Relaxed structures from a DFT study of Al on Si's site next to interstitial H in Si2N2O (Cmc21)

They can include metastable forms and reference structures, such as a clean host or a free molecule. Learned potentials proposed many of the starting structures, and made any amorphous part.

A periodic cell (AlHN64O32Si63, charge +1, net moment 1 μB), relaxed in HSE06:
161
Lattice="-4.4433 -8.2584 -9.7141 4.4433 8.2584 -9.7141 13.33 2.7528 0" pbc="T T T"
N 6.392 2.07 -17.759
N 1.944 -0.676 -17.749
N 11.373 2.075 -17.745
O 8.884 1.137 -17.257
O 13.319 3.899 -17.207
Si 1.567 0.831 -16.989
Si 7.313 0.828 -17.005
Si 10.45 0.817 -17.018
Si 11.742 3.591 -16.999
N 2.502 -2.072 -15.328
N 1.962 0.688 -15.32
N 6.956 0.684 -15.33
N 10.823 0.664 -15.334
N 2.505 3.433 -15.32
N 6.374 3.442 -15.332
N 11.352 3.432 -15.313
O 4.465 1.589 -14.853
O 8.856 4.364 -14.921
O 8.886 -1.159 -14.82
O 0.016 -1.143 -14.827
Si 11.771 1.907 -14.663
Si 10.455 -0.856 -14.58
Si 1.6 -0.819 -14.574
Si 7.318 -0.823 -14.57
Si 2.905 1.927 -14.575
Si 6.025 1.929 -14.585
Si 7.301 4.689 -14.593
Si 10.405 4.71 -14.604
N 2.492 -3.434 -12.9
N 6.392 -3.425 -12.892
N 1.95 -0.685 -12.897
N 6.961 -0.669 -12.894
N 10.81 -0.73 -12.891
N 11.561 1.916 -12.878
N 2.6 2.07 -12.895
N 6.405 2.085 -12.912
N 6.979 4.833 -12.907
N 10.682 4.867 -12.944
N 15.287 7.569 -12.885
H 12.468 1.525 -12.591
O -0.005 -4.345 -12.378
O 4.449 -1.596 -12.379
O 8.918 1.204 -12.409
O 4.476 3.951 -12.382
O 13.444 3.986 -12.348
O 8.852 6.761 -12.308
Si 7.324 0.847 -12.154
Si 6.039 3.597 -12.155
Al 11.797 3.704 -12.187
Si 10.411 6.357 -12.162
Si -1.567 -4.715 -12.136
Si 1.574 -4.681 -12.144
Si 2.878 -1.929 -12.145
Si 6.023 -1.914 -12.141
Si 10.431 0.744 -12.126
Si 1.649 0.853 -12.143
Si 2.912 3.591 -12.139
Si 7.294 6.351 -12.139
N -1.947 -4.833 -10.463
N 1.948 -4.833 -10.473
N 6.928 -4.823 -10.465
N 2.474 -2.083 -10.478
N 6.395 -2.064 -10.471
N 2.019 0.674 -10.472
N 6.972 0.696 -10.482
N 10.85 0.67 -10.462
N 2.524 3.433 -10.468
N 6.408 3.432 -10.483
N 6.907 6.183 -10.469
N 10.862 6.161 -10.482
N 11.377 8.926 -10.473
N 15.274 8.938 -10.462
N 11.292 3.398 -10.394
O 4.438 -3.885 -9.961
O 0 -1.056 -9.998
O 8.89 -1.14 -9.965
O 8.87 4.363 -9.957
O 13.34 7.095 -9.951
O -0.002 -6.66 -9.95
O 4.475 1.608 -9.942
O 4.431 7.12 -9.94
Si -1.573 -6.348 -9.706
Si 1.572 -6.341 -9.716
Si 2.864 -3.586 -9.715
Si 6.01 -3.574 -9.718
Si 10.455 -0.86 -9.69
Si 1.604 -0.811 -9.723
Si 7.314 -0.819 -9.722
Si 2.905 1.929 -9.707
Si 6.042 1.931 -9.716
Si 7.282 4.686 -9.714
Si 10.398 4.735 -9.656
Si 6.002 7.434 -9.706
Si 11.774 7.429 -9.715
Si 14.916 7.421 -9.718
Si 16.189 10.187 -9.709
Si 11.771 1.864 -9.641
N 6.935 -0.667 -8.056
N -1.96 -6.187 -8.038
N 2.486 -3.432 -8.046
N 6.385 -3.425 -8.046
N 1.932 -0.682 -8.046
N 10.835 -0.686 -8.03
N 11.404 2.043 -7.993
N 2.5 2.069 -8.041
N 6.415 2.083 -8.046
N 6.932 4.831 -8.042
N 10.83 4.825 -8.014
N 11.381 7.572 -8.044
N 15.285 7.57 -8.043
O -0.004 -4.363 -7.543
O 4.432 -1.595 -7.544
O 8.894 1.145 -7.532
O 4.448 3.894 -7.525
O 13.323 3.905 -7.539
O 8.887 6.646 -7.536
Si -1.569 -4.686 -7.277
Si 1.568 -4.678 -7.292
Si 2.863 -1.924 -7.292
Si 6.006 -1.908 -7.306
Si 1.57 0.83 -7.29
Si 7.319 0.832 -7.287
Si 10.451 0.808 -7.25
Si 2.878 3.574 -7.285
Si 6.02 3.58 -7.283
Si 11.762 3.576 -7.257
Si 7.311 6.337 -7.286
Si 10.457 6.349 -7.264
N 2.477 -2.062 -5.622
N 6.388 -2.058 -5.642
N 1.937 0.682 -5.617
N 6.948 0.682 -5.616
N 10.82 0.672 -5.587
N 2.504 3.424 -5.611
N 6.392 3.433 -5.612
N 11.375 3.434 -5.598
N 10.829 6.194 -5.599
O 8.886 -1.164 -5.086
O -0.018 -1.146 -5.111
O 4.448 1.597 -5.104
O 8.886 4.359 -5.095
Si 1.552 -0.826 -4.863
Si 7.313 -0.831 -4.862
Si 2.877 1.909 -4.859
Si 6.019 1.921 -4.859
Si 7.314 4.675 -4.857
Si 10.457 -0.843 -4.837
Si 11.746 1.921 -4.842
Si 10.454 4.682 -4.844
N 1.911 -0.687 -3.188
N 6.926 -0.68 -3.191
N 2.505 2.048 -3.183
N 6.388 2.071 -3.186
N 11.376 2.073 -3.173
O 8.885 1.134 -2.668
O 13.322 3.914 -2.66
Si 1.56 0.82 -2.426
Si 7.311 0.824 -2.433
Si 10.458 0.822 -2.421
Si 11.752 3.584 -2.421
N 1.944 0.677 -0.754

A periodic cell (AlHN64O32Si63), relaxed in HSE06:
161
Lattice="-4.4433 -8.2584 -9.7141 4.4433 8.2584 -9.7141 13.33 2.7528 0" pbc="T T T"
N 6.398 2.073 -17.758
N 1.935 -0.679 -17.749
N 11.372 2.075 -17.748
O 8.886 1.137 -17.25
O 13.319 3.899 -17.204
Si 1.567 0.829 -16.988
Si 7.313 0.823 -17.007
Si 10.452 0.817 -17.012
Si 11.74 3.589 -16.995
N 2.496 -2.074 -15.326
N 1.969 0.685 -15.321
N 6.957 0.688 -15.329
N 10.83 0.669 -15.331
N 2.503 3.431 -15.319
N 6.385 3.444 -15.332
N 11.349 3.43 -15.316
O 4.469 1.598 -14.855
O 8.867 4.374 -14.907
O 8.886 -1.153 -14.822
O 0.017 -1.14 -14.827
Si 1.599 -0.819 -14.57
Si 7.316 -0.822 -14.575
Si 10.456 -0.848 -14.573
Si 2.907 1.927 -14.572
Si 6.03 1.933 -14.583
Si 11.772 1.916 -14.643
Si 7.311 4.692 -14.59
Si 10.423 4.711 -14.584
N 2.494 -3.434 -12.898
N 6.398 -3.426 -12.897
N 1.966 -0.688 -12.899
N 6.962 -0.668 -12.896
N 10.806 -0.727 -12.887
N 11.558 1.919 -12.872
N 2.613 2.066 -12.89
N 6.404 2.086 -12.909
N 6.976 4.834 -12.907
N 10.71 4.871 -12.936
N 15.289 7.568 -12.888
H 12.465 1.536 -12.578
O 13.447 3.964 -12.461
O -0.006 -4.349 -12.381
O 4.457 -1.602 -12.382
O 8.917 1.199 -12.418
O 4.476 3.954 -12.373
O 8.852 6.758 -12.331
Si 7.329 0.848 -12.154
Si 1.633 0.851 -12.157
Si -1.571 -4.709 -12.134
Si 1.573 -4.678 -12.143
Si 2.885 -1.929 -12.142
Si 6.03 -1.916 -12.144
Si 10.434 0.755 -12.107
Si 2.912 3.588 -12.138
Si 6.042 3.599 -12.148
Al 11.808 3.713 -12.1
Si 10.414 6.35 -12.149
Si 7.3 6.351 -12.138
N -1.947 -4.841 -10.462
N 1.947 -4.829 -10.471
N 6.926 -4.824 -10.469
N 2.491 -2.075 -10.475
N 6.401 -2.066 -10.473
N 1.983 0.674 -10.476
N 6.967 0.693 -10.482
N 10.849 0.661 -10.456
N 2.515 3.432 -10.469
N 6.41 3.434 -10.477
N 6.904 6.183 -10.471
N 10.837 6.177 -10.477
N 11.383 8.934 -10.471
N 15.274 8.936 -10.465
N 11.37 3.428 -10.37
O 4.439 -3.889 -9.958
O -0.006 -1.15 -9.983
O 8.895 -1.148 -9.957
O 0.001 -6.66 -9.945
O 4.465 1.607 -9.945
O 8.876 4.389 -9.939
O 4.428 7.122 -9.943
O 13.333 7.104 -9.946
Si -1.572 -6.349 -9.705
Si 1.576 -6.34 -9.715
Si 2.865 -3.58 -9.716
Si 6.012 -3.574 -9.719
Si 1.569 -0.823 -9.727
Si 7.323 -0.821 -9.722
Si 10.468 -0.846 -9.695
Si 2.889 1.92 -9.713
Si 6.036 1.932 -9.718
Si 11.753 1.939 -9.681
Si 7.307 4.688 -9.711
Si 10.455 4.673 -9.69
Si 6.002 7.43 -9.707
Si 11.754 7.418 -9.719
Si 14.906 7.42 -9.718
Si 16.187 10.186 -9.711
N 1.932 -0.679 -8.05
N 6.933 -0.668 -8.057
N -1.957 -6.191 -8.037
N 2.486 -3.43 -8.047
N 6.388 -3.426 -8.047
N 10.834 -0.693 -8.027
N 11.405 2.046 -8
N 2.496 2.068 -8.043
N 6.411 2.08 -8.046
N 6.928 4.833 -8.039
N 10.812 4.828 -8.01
N 11.375 7.575 -8.043
N 15.286 7.571 -8.043
O -0.002 -4.37 -7.533
O 4.433 -1.598 -7.542
O 8.895 1.137 -7.527
O 4.446 3.89 -7.521
O 13.322 3.912 -7.518
O 8.878 6.67 -7.518
Si -1.571 -4.687 -7.277
Si 1.571 -4.677 -7.291
Si 2.86 -1.918 -7.295
Si 6.008 -1.911 -7.303
Si 1.562 0.829 -7.291
Si 7.321 0.831 -7.287
Si 10.463 0.815 -7.265
Si 2.874 3.572 -7.287
Si 6.021 3.581 -7.285
Si 11.749 3.581 -7.277
Si 7.309 6.338 -7.284
Si 10.448 6.339 -7.276
N 2.479 -2.061 -5.623
N 6.394 -2.059 -5.642
N 1.943 0.68 -5.617
N 6.945 0.682 -5.616
N 10.824 0.672 -5.593
N 2.5 3.426 -5.611
N 6.394 3.433 -5.612
N 11.376 3.436 -5.602
N 10.826 6.198 -5.601
O 8.886 -1.157 -5.083
O -0.015 -1.145 -5.107
O 4.448 1.602 -5.101
O 8.887 4.361 -5.089
Si 1.555 -0.825 -4.862
Si 7.311 -0.831 -4.856
Si 2.875 1.912 -4.859
Si 6.021 1.922 -4.858
Si 11.746 1.925 -4.852
Si 7.315 4.676 -4.856
Si 10.459 4.683 -4.853
Si 10.458 -0.839 -4.842
N 1.912 -0.687 -3.187
N 6.92 -0.674 -3.19
N 2.504 2.05 -3.183
N 6.392 2.075 -3.185
N 11.378 2.072 -3.177
O 8.886 1.135 -2.671
O 13.324 3.912 -2.656
Si 1.563 0.82 -2.425
Si 7.311 0.823 -2.431
Si 10.459 0.82 -2.425
Si 11.753 3.581 -2.425
N 1.946 0.674 -0.753

A periodic cell (AlHN64O32Si63, charge -2), relaxed in HSE06:
161
Lattice="-4.4433 -8.2584 -9.7141 4.4433 8.2584 -9.7141 13.33 2.7528 0" pbc="T T T"
N 1.96 -0.68 -17.764
N 6.388 2.078 -17.751
N 11.386 2.068 -17.77
O 13.343 3.881 -17.254
O 8.884 1.151 -17.247
Si 1.585 0.829 -17.002
Si 7.311 0.836 -16.998
Si 10.459 0.827 -17.015
Si 11.769 3.572 -17.004
N 10.837 0.664 -15.357
N 11.384 3.421 -15.354
N 2.468 -2.078 -15.337
N 1.965 0.681 -15.338
N 6.942 0.687 -15.322
N 2.484 3.437 -15.335
N 6.419 3.44 -15.325
O 4.455 1.627 -14.874
O -0.013 -1.139 -14.799
O 8.876 -1.145 -14.806
O 8.922 4.343 -14.767
Si 1.562 -0.818 -14.564
Si 7.305 -0.824 -14.565
Si 10.452 -0.823 -14.574
Si 2.885 1.931 -14.576
Si 6.017 1.938 -14.579
Si 11.728 1.922 -14.584
Si 7.354 4.672 -14.553
Si 10.51 4.635 -14.49
N 11.242 2.094 -12.983
N 2.471 -3.436 -12.923
N 6.399 -3.441 -12.899
N 1.966 -0.656 -12.915
N 6.912 -0.687 -12.898
N 10.814 -0.677 -12.901
N 2.587 2.073 -12.903
N 6.353 2.069 -12.895
N 6.96 4.811 -12.881
N 15.282 7.578 -12.899
N 10.909 4.75 -12.84
O 13.403 4.195 -12.652
O 4.439 -1.633 -12.457
O -0.01 -4.363 -12.366
O 8.83 1.119 -12.395
O 4.456 3.961 -12.368
O 8.927 6.608 -12.371
Si 5.993 -1.937 -12.151
Si 1.536 0.871 -12.166
Si 10.417 0.854 -12.163
Si -1.588 -4.657 -12.135
Si 1.57 -4.672 -12.136
Si 2.861 -1.923 -12.148
Si 7.269 0.819 -12.137
Si 12.041 3.405 -12.063
Si 2.889 3.582 -12.145
Si 6.015 3.587 -12.134
Si 10.512 6.247 -12.137
Si 7.353 6.32 -12.137
H 13.041 2.32 -11.579
N -1.977 -4.81 -10.467
N 1.961 -4.836 -10.472
N 6.96 -4.822 -10.475
N 2.561 -2.118 -10.511
N 6.36 -2.082 -10.475
N 6.889 0.667 -10.465
N 10.753 0.705 -10.485
N 1.853 0.757 -10.503
N 6.388 3.422 -10.461
N 2.508 3.464 -10.474
N 6.952 6.179 -10.465
N 11.366 8.934 -10.462
N 15.277 8.95 -10.476
N 11.43 3.438 -10.409
N 10.838 6.179 -10.446
O 4.455 7.106 -9.959
O -0.008 -6.63 -9.949
O 4.46 -3.978 -9.908
O 8.852 -1.159 -9.936
O 4.401 1.618 -9.94
O 8.892 4.349 -9.93
O 13.326 7.135 -9.946
Si -1.582 -6.314 -9.716
Si 1.572 -6.327 -9.711
Si 2.886 -3.573 -9.724
Si 6.016 -3.596 -9.709
Al 1.491 -0.871 -9.691
Si 7.277 -0.839 -9.706
Si 10.428 -0.801 -9.721
Si 2.803 1.917 -9.732
Si 5.972 1.917 -9.708
Si 11.753 1.894 -9.682
Si 7.322 4.664 -9.709
Si 10.479 4.658 -9.707
Si 6.029 7.427 -9.719
Si 11.747 7.426 -9.707
Si 14.905 7.437 -9.724
Si 16.21 10.183 -9.723
O -0.113 -1.453 -9.58
N 6.429 -3.439 -8.052
N 15.278 7.583 -8.054
N -1.955 -6.174 -8.046
N 2.496 -3.427 -8.042
N 6.905 -0.697 -8.033
N 10.817 -0.667 -8.044
N 2.455 2.088 -8.042
N 6.365 2.059 -8.036
N 11.252 2.111 -8.022
N 6.927 4.817 -8.039
N 10.833 4.841 -8.024
N 11.373 7.586 -8.032
N 2.017 -0.651 -7.942
O -0.002 -4.364 -7.503
O 4.465 -1.671 -7.481
O 8.84 1.109 -7.48
O 4.432 3.901 -7.51
O 13.316 3.867 -7.493
O 8.879 6.654 -7.511
Si -1.581 -4.66 -7.291
Si 1.58 -4.66 -7.284
Si 6.029 -1.964 -7.252
Si 2.874 -1.914 -7.265
Si 1.574 0.812 -7.263
Si 7.269 0.804 -7.27
Si 10.425 0.836 -7.271
Si 2.853 3.576 -7.291
Si 6.003 3.571 -7.283
Si 11.736 3.575 -7.283
Si 7.306 6.328 -7.284
Si 10.455 6.336 -7.28
N 2.521 -2.081 -5.578
N 6.423 -2.113 -5.586
N 1.922 0.703 -5.566
N 6.893 0.654 -5.599
N 10.837 0.681 -5.605
N 2.481 3.438 -5.613
N 6.397 3.416 -5.618
N 11.381 3.436 -5.597
N 10.828 6.191 -5.605
O 0.01 -1.155 -5.062
O 8.886 -1.116 -5.101
O 4.427 1.626 -5.083
O 8.88 4.368 -5.1
Si 10.459 -0.827 -4.853
Si 11.764 1.924 -4.856
Si 7.301 4.677 -4.865
Si 10.456 4.677 -4.856
Si 1.591 -0.831 -4.847
Si 7.308 -0.85 -4.836
Si 2.853 1.938 -4.842
Si 6.003 1.918 -4.846
N 1.983 -0.687 -3.171
N 6.943 -0.701 -3.166
N 2.491 2.085 -3.168
N 6.384 2.066 -3.177
N 11.374 2.07 -3.184
O 8.876 1.141 -2.659
O 13.34 3.876 -2.675
Si 1.587 0.821 -2.429
Si 7.3 0.812 -2.421
Si 10.452 0.825 -2.432
Si 11.764 3.574 -2.433
N 1.955 0.683 -0.754

A periodic cell (AlHN64O32Si63, charge +1, net moment 1 μB), relaxed in DD-r2SCAN (31.1% exact exchange):
161
Lattice="-4.4162 -8.2106 -9.6588 4.4162 8.2106 -9.6588 13.2486 2.7369 0" pbc="T T T"
N 6.349 2.055 -17.655
N 1.927 -0.676 -17.646
N 11.31 2.059 -17.641
O 8.83 1.133 -17.16
O 13.238 3.877 -17.111
Si 1.557 0.825 -16.891
Si 7.27 0.823 -16.908
Si 10.385 0.81 -16.92
Si 11.671 3.569 -16.901
N 2.493 -2.06 -15.238
N 1.945 0.684 -15.23
N 6.92 0.681 -15.24
N 10.752 0.66 -15.244
N 2.495 3.413 -15.231
N 6.329 3.422 -15.242
N 11.288 3.411 -15.221
O 4.438 1.575 -14.772
O 8.801 4.336 -14.842
O 8.832 -1.157 -14.738
O 0.017 -1.141 -14.745
Si 11.7 1.892 -14.578
Si 10.39 -0.855 -14.496
Si 1.59 -0.817 -14.49
Si 7.275 -0.82 -14.486
Si 2.889 1.913 -14.491
Si 5.988 1.916 -14.501
Si 7.257 4.66 -14.51
Si 10.339 4.68 -14.52
N 10.606 4.835 -12.867
N 2.482 -3.418 -12.825
N 6.347 -3.409 -12.816
N 1.933 -0.684 -12.821
N 6.924 -0.669 -12.818
N 10.739 -0.73 -12.815
N 11.494 1.901 -12.802
N 2.591 2.054 -12.819
N 6.361 2.069 -12.836
N 6.943 4.801 -12.831
N 15.188 7.521 -12.809
H 12.396 1.514 -12.513
O -0.006 -4.318 -12.311
O 4.422 -1.586 -12.312
O 8.864 1.197 -12.342
O 4.449 3.93 -12.314
O 13.362 3.964 -12.281
O 8.797 6.726 -12.245
Si -1.557 -4.689 -12.066
Si 1.563 -4.655 -12.074
Si 2.862 -1.919 -12.075
Si 5.985 -1.904 -12.071
Si 10.366 0.737 -12.056
Si 1.639 0.847 -12.073
Si 7.281 0.842 -12.085
Si 2.896 3.569 -12.069
Si 6.002 3.575 -12.085
Al 11.727 3.682 -12.129
Si 7.251 6.314 -12.07
Si 10.345 6.32 -12.091
N -1.93 -4.807 -10.402
N 1.93 -4.804 -10.411
N 6.892 -4.795 -10.402
N 2.466 -2.07 -10.416
N 6.35 -2.052 -10.409
N 2 0.671 -10.41
N 6.935 0.692 -10.419
N 10.775 0.665 -10.4
N 2.514 3.414 -10.406
N 6.363 3.412 -10.421
N 6.874 6.147 -10.407
N 10.786 6.131 -10.419
N 11.315 8.877 -10.411
N 15.175 8.886 -10.4
N 11.233 3.379 -10.333
O -0.001 -6.626 -9.895
O 4.411 -3.868 -9.907
O 0 -1.055 -9.942
O 8.835 -1.141 -9.91
O 4.448 1.594 -9.889
O 8.818 4.323 -9.904
O 13.258 7.05 -9.897
O 4.405 7.073 -9.887
Si 1.562 -6.306 -9.659
Si 2.847 -3.568 -9.659
Si 5.972 -3.557 -9.661
Si 1.594 -0.809 -9.667
Si 7.271 -0.818 -9.666
Si 2.889 1.915 -9.651
Si 6.004 1.917 -9.661
Si 7.242 4.654 -9.659
Si 11.701 7.385 -9.659
Si 14.823 7.375 -9.662
Si 16.092 10.125 -9.652
Si -1.562 -6.315 -9.65
Si 10.39 -0.859 -9.635
Si 11.702 1.838 -9.582
Si 10.33 4.716 -9.597
Si 5.965 7.386 -9.65
N -1.942 -6.155 -7.99
N 2.476 -3.416 -7.998
N 6.341 -3.41 -7.997
N 1.916 -0.682 -7.998
N 6.898 -0.668 -8.008
N 10.764 -0.686 -7.982
N 2.49 2.053 -7.992
N 6.37 2.067 -7.998
N 6.898 4.798 -7.994
N 10.761 4.796 -7.966
N 11.317 7.526 -7.995
N 15.186 7.522 -7.994
N 11.337 2.028 -7.946
O -0.004 -4.337 -7.503
O 4.405 -1.586 -7.503
O 8.839 1.139 -7.491
O 4.421 3.873 -7.485
O 13.241 3.88 -7.502
O 8.834 6.608 -7.496
Si 1.557 -4.652 -7.25
Si 5.969 -1.899 -7.263
Si -1.558 -4.661 -7.235
Si 2.846 -1.913 -7.249
Si 1.56 0.824 -7.248
Si 7.274 0.826 -7.244
Si 10.385 0.802 -7.208
Si 2.862 3.553 -7.243
Si 5.983 3.559 -7.241
Si 11.69 3.555 -7.215
Si 7.268 6.299 -7.244
Si 10.393 6.313 -7.221
N 2.466 -2.049 -5.588
N 6.345 -2.047 -5.607
N 1.919 0.678 -5.583
N 6.911 0.678 -5.581
N 10.748 0.668 -5.553
N 2.495 3.404 -5.576
N 6.348 3.413 -5.578
N 11.31 3.415 -5.564
N 10.757 6.159 -5.563
O 8.832 -1.161 -5.06
O -0.019 -1.143 -5.086
O 4.42 1.582 -5.078
O 8.832 4.33 -5.069
Si 1.54 -0.824 -4.834
Si 7.27 -0.829 -4.833
Si 10.393 -0.841 -4.809
Si 2.86 1.895 -4.831
Si 5.982 1.907 -4.831
Si 11.675 1.907 -4.814
Si 7.271 4.645 -4.829
Si 10.389 4.652 -4.816
N 1.891 -0.688 -3.167
N 6.889 -0.68 -3.17
N 2.496 2.032 -3.163
N 6.344 2.056 -3.165
N 11.313 2.057 -3.152
O 8.831 1.128 -2.657
O 13.241 3.894 -2.647
Si 1.549 0.814 -2.411
Si 7.267 0.818 -2.419
Si 10.393 0.816 -2.407
Si 11.681 3.562 -2.406
N 1.927 0.672 -0.748

A periodic cell (AlHN64O32Si63), relaxed in DD-r2SCAN (31.1% exact exchange):
161
Lattice="-4.4162 -8.2106 -9.6588 4.4162 8.2106 -9.6588 13.2486 2.7369 0" pbc="T T T"
N 6.354 2.057 -17.655
N 1.918 -0.679 -17.645
N 11.307 2.059 -17.644
O 8.831 1.13 -17.154
O 13.237 3.876 -17.108
Si 1.556 0.823 -16.89
Si 7.269 0.817 -16.909
Si 10.388 0.811 -16.914
Si 11.669 3.567 -16.897
N 2.486 -2.063 -15.236
N 1.953 0.681 -15.231
N 6.92 0.684 -15.239
N 10.76 0.664 -15.241
N 2.493 3.411 -15.229
N 6.34 3.424 -15.242
N 11.284 3.409 -15.226
O 4.442 1.585 -14.773
O 8.812 4.344 -14.826
O 8.832 -1.151 -14.74
O 0.017 -1.137 -14.746
Si 11.701 1.902 -14.557
Si 1.588 -0.817 -14.486
Si 7.272 -0.821 -14.491
Si 10.391 -0.847 -14.489
Si 2.89 1.913 -14.488
Si 5.992 1.919 -14.499
Si 7.267 4.662 -14.506
Si 10.357 4.68 -14.5
N 10.636 4.838 -12.86
N 2.484 -3.418 -12.822
N 6.353 -3.41 -12.821
N 1.948 -0.688 -12.823
N 6.925 -0.668 -12.82
N 10.735 -0.726 -12.811
N 11.492 1.904 -12.797
N 2.601 2.05 -12.814
N 6.36 2.07 -12.833
N 6.939 4.802 -12.831
N 15.191 7.52 -12.812
H 12.394 1.524 -12.502
O 13.364 3.941 -12.395
O -0.006 -4.323 -12.313
O 4.429 -1.592 -12.314
O 8.863 1.192 -12.349
O 4.449 3.931 -12.306
O 8.797 6.721 -12.263
Si -1.561 -4.683 -12.064
Si 1.562 -4.653 -12.073
Si 2.868 -1.919 -12.072
Si 5.992 -1.906 -12.074
Si 1.621 0.844 -12.087
Si 7.286 0.842 -12.084
Si 2.895 3.566 -12.069
Si 6.004 3.577 -12.078
Si 7.255 6.313 -12.067
Si 10.348 6.312 -12.078
Si 10.37 0.751 -12.037
Al 11.735 3.689 -12.032
N -1.93 -4.813 -10.4
N 1.929 -4.801 -10.409
N 6.888 -4.797 -10.407
N 2.48 -2.063 -10.413
N 6.356 -2.054 -10.411
N 1.964 0.671 -10.414
N 6.93 0.689 -10.42
N 10.778 0.657 -10.394
N 2.505 3.412 -10.407
N 6.365 3.414 -10.415
N 6.866 6.147 -10.409
N 10.765 6.141 -10.414
N 11.319 8.882 -10.409
N 15.175 8.884 -10.403
N 11.305 3.407 -10.309
O 0.001 -6.626 -9.89
O 4.412 -3.871 -9.904
O -0.006 -1.148 -9.928
O 8.841 -1.147 -9.902
O 4.437 1.592 -9.891
O 8.821 4.359 -9.885
O 4.401 7.077 -9.889
O 13.251 7.058 -9.892
Si 1.565 -6.306 -9.659
Si 2.848 -3.562 -9.66
Si 5.974 -3.556 -9.662
Si 1.558 -0.822 -9.671
Si 7.279 -0.819 -9.665
Si 2.871 1.906 -9.657
Si 5.998 1.917 -9.662
Si 7.263 4.658 -9.654
Si 5.963 7.384 -9.651
Si 11.683 7.372 -9.663
Si 14.814 7.374 -9.661
Si 16.088 10.124 -9.654
Si -1.561 -6.315 -9.649
Si 10.403 -0.845 -9.639
Si 11.681 1.924 -9.626
Si 10.39 4.642 -9.635
N -1.94 -6.16 -7.989
N 2.476 -3.414 -7.999
N 6.343 -3.41 -7.999
N 1.915 -0.679 -8.002
N 6.895 -0.669 -8.008
N 10.762 -0.694 -7.979
N 11.341 2.03 -7.952
N 2.485 2.051 -7.995
N 6.366 2.064 -7.997
N 6.89 4.801 -7.991
N 10.74 4.795 -7.962
N 11.31 7.527 -7.995
N 15.187 7.524 -7.995
O -0.003 -4.345 -7.493
O 4.406 -1.588 -7.501
O 8.841 1.131 -7.487
O 4.418 3.867 -7.481
O 13.24 3.89 -7.478
O 8.823 6.632 -7.478
Si 2.843 -1.908 -7.252
Si 5.97 -1.901 -7.26
Si -1.561 -4.661 -7.235
Si 1.561 -4.652 -7.248
Si 1.551 0.823 -7.248
Si 7.277 0.824 -7.245
Si 10.399 0.809 -7.223
Si 2.857 3.55 -7.244
Si 5.983 3.559 -7.242
Si 11.678 3.558 -7.235
Si 7.264 6.3 -7.242
Si 10.383 6.301 -7.234
N 2.468 -2.049 -5.589
N 6.35 -2.048 -5.607
N 1.926 0.676 -5.583
N 6.908 0.678 -5.582
N 10.752 0.668 -5.559
N 2.49 3.406 -5.576
N 6.349 3.413 -5.578
N 11.311 3.416 -5.568
N 10.754 6.162 -5.567
O 8.832 -1.155 -5.056
O -0.015 -1.143 -5.081
O 4.42 1.588 -5.074
O 8.832 4.332 -5.063
Si 1.543 -0.824 -4.834
Si 7.267 -0.829 -4.828
Si 10.393 -0.837 -4.814
Si 2.858 1.897 -4.83
Si 5.983 1.908 -4.83
Si 11.674 1.911 -4.823
Si 7.27 4.646 -4.828
Si 10.394 4.653 -4.824
N 1.894 -0.687 -3.166
N 6.882 -0.675 -3.169
N 2.494 2.034 -3.162
N 6.347 2.058 -3.164
N 11.313 2.056 -3.157
O 8.832 1.127 -2.659
O 13.242 3.89 -2.643
Si 1.552 0.814 -2.41
Si 7.266 0.816 -2.416
Si 10.394 0.814 -2.41
Si 11.681 3.56 -2.411
N 1.929 0.67 -0.747
